First-principles data

crystal, space group, theory, result
MgZr₃Mn₂, P4/mmm, r2SCAN, "optical dielectric constant (real part, 633 nm) -4.3; imaginary dielectric function ε2(633 nm) 20"
Ca₃AgAl₃Si₂, P-62m, r2SCAN, DOS at EF 0.19 per eV per atom
La₂Cr₂C₃, C2/m, r2SCAN, distance between the nearest chromium and carbon atoms 1.88 Å; distance between the nearest lanthanum and carbon atoms 2.63 Å
Ba₂Ag₃Ga, Imm2, r2SCAN, 5p orbital population per Ba atom (occupied states) 6.0; occupied Ba 5p band centre relative to EF -14.02 eV; 4d orbital population per Ag atom (occupied states) 9.9; occupied Ag 4d band centre relative to EF -4.91 eV; 4s orbital population per Ga atom (occupied states) 1.6; occupied Ga 4s band centre relative to EF -5.97 eV
ZnZr₆N₄, Cmcm, r2SCAN, 3d orbital population per Zn atom (occupied states) 9.9; occupied Zn 3d band centre relative to EF -7.52 eV; 4d orbital population per Zr atom (occupied states) 2.8; occupied Zr 4d band centre relative to EF -3.08 eV; 2p orbital population per N atom (occupied states) 4.1; occupied N 2p band centre relative to EF -5.21 eV
CrGeON, P4/nmm, r2SCAN+rVV10, 2p orbital population per O atom (occupied states) 4.9; occupied O 2p band centre relative to EF -5.89 eV; 2p orbital population per N atom (occupied states) 4.0; occupied N 2p band centre relative to EF -5.12 eV
ScAu₂Zn₃, P6/mmm, r2SCAN, modulus of elasticity in shear 52.4 GPa; elastic modulus (E) 137 GPa; Poisson ratio 0.31; crystallographic density Dx 10.4 g/cm3; inverse volume compressibility 120 GPa; AU 0.14
AcFeO₃, Imma, HSE06, max. abs. magnetic moment per Fe atom (within atomic spheres) 3.97 μ_B
Ni2CuSi4, R-3m, r2SCAN, bulk elastic modulus 152 GPa
Cs₃Cr₂I₉, R-3c, r2SCAN+U+rVV10, Cr-projected spin moment magnitude from a calculation with spin-orbit coupling 3.18 μ_B
Ni₃Zn₂Si, Cmmm, r2SCAN, maximum ρλ over the transport axes 9.46 ×10⁻¹⁶ Ω m²
trinickel silicide (Ni₃Si), P6₃/mmc, r2SCAN, orbital-resolved DOS at EF for Ni 3d (eV⁻¹ per Ni atom) 0.52; orbital-resolved DOS at EF for Si 3p (eV⁻¹ per Si atom) 0.21
K₃USb₂Se₆, C2/m, r2SCAN+rVV10 shifted to the HSE06 gap, refractive index at 589 nm in a direction 53° from the a axis 2.75; refractive index at 30° from [001] at a wavelength of 589 nm 2.77; principal refractive index at 589 nm (35° from b) 2.89
TlOsCl₅, P-1, r2SCAN+rVV10 shifted to the HSE06 gap, calculated absorption edge offset above Eg 0.28 eV; direct absorption onset at α = 10 μm⁻¹ 2.29 eV; direct absorption coefficient at 589 nm 5.0 per μm; η_max of an ideal 0.5 μm thick solar cell (direct transitions only) 23.9 %
RaLa₃Ni₂O₈, Amm2, r2SCAN+U shifted to the HSE06 gap, calculated absorption edge offset above Eg 0.01 eV; direct absorption onset at α = 10 μm⁻¹ 1.40 eV; direct absorption coefficient at 589 nm 34 per μm; η_max of an ideal 0.5 μm thick solar cell (direct transitions only) 33.3 %
FePt₂, Cmcm, r2SCAN, unscreened intraband plasma energy 4.86 eV; lowest bare plasma energy over all polarisations 4.59 eV; localized surface plasmon resonance quality factor −ε1/ε2 at 633 nm 0.15; opaque-surface solar absorptance α_sol 34 %; fraction of daylight transmitted by a 10-nm-thick film 14 %; hyperbolic spectral bandwidth Δ(ħω) 0.00 eV